Simulation summary

crystal & symmetry & case & method & remark & mean work function φ (upper and lower surfaces) [eV] \\
\hline
iridium & No. 225 & substrate-free layer, 0.68 nm thick, parallel to the (110) plane, slab of 5 atomic layers, ordered Cl adlayer (9.5 atoms/nm²) on the top surface & RPBE on rescaled r2SCAN geometries & this method missed its lab check on elements' work functions & 5.37 \\